First-principles data

orthorhombic NaHSe (sodium hydrogen selenide) (space group Amm2, No. 38) by rev-vdW-DF2 => ρ_calc 2.743 g/cc, average distance from each atom to its closest neighbor 1.995 Å, lattice parameter a 4.168 Å, b-axis lattice constant 4.308 Å, lattice parameter c 6.945 Å, ⟨d⟩ from the Na site to its 14 NNs 3.350 Å
orthorhombic AlInN2 (space group Pmn21, No. 31) by r²SCAN => theoretical band-gap energy 1.49 eV; vs experiment: Al0.5In0.5N (alloy, wurtzite, P63mc): optical gap = 2.56 eV (film, sputtered on sapphire, degenerate n-type 10^20-10^21 cm-3, Burstein-Moss shifted)
PdNi2Ge4 (space group R-3m) by r²SCAN (remark: without LO-TO splitting) => highest phonon wavenumber at q = 0 (without LO–TO splitting) 265 cm^-1
trigonal B3PAsSb (space group P3m1, No. 156), biaxially strained by -1.5% in the (0001) plane by r²SCAN => lattice parameter a 3.390 Å, lattice parameter c 8.489 Å, ρ_calc 5.111 g/cc, average distance from each atom to its closest neighbor 2.033 Å, distance from phosphorus to the closest atom in its first coordination shell 1.921 Å, d_max from P to its first coordination shell 2.053 Å
KLi2Bi (space group Pmmn) by GGA-PBEsol => theoretical band-gap energy 0.31 eV
SrAuSb (space group P-6m2), -1.6% uniaxial strain along [11-20] by GGA-PBEsol => lowest zone-centre optic mode frequency (negative when imaginary) 26.60 cm^-1
monoclinic PbBaSr2S4 (space group P2/m, No. 10) by GGA-PBEsol => lowest zone-centre optic mode frequency (negative when imaginary) 41.93 cm^-1, one-third of the trace of the high-frequency dielectric tensor 6.079, orientationally averaged refractive index in the long-wavelength limit 2.466
Sn2Ge4SeTe5 (space group P3m1) by TASK => directionally averaged hole effective mass (harmonic mean) 0.120 m0
LiRuCl6 (space group R-3) by HSE (remark: not the ground state) => elastic stiffness coefficient c44 6.29 GPa, largest on-site spin moment 1.991 μB, Voigt-Reuss-Hill Poisson ratio ν_VRH 0.273, polycrystalline longitudinal sound velocity 2.841 km/s, transverse wave speed c_T in a polycrystalline solid 1.587 km/s, elastic-constant Debye temperature T_D 183.2 K
orthorhombic Zn5HgS6 (space group C222, No. 21) by GGA-PBEsol => effective mass of electrons 0.15 m0
tetragonal MgRb2H4 (space group I4/mmm, No. 139) by evGW@r2SCAN => theoretical band-gap energy 6.45 eV
trigonal W3HfSe7Te (space group P3m1, No. 156) by r2SCAN+D3(BJ) => formation energy -0.68 eV per atom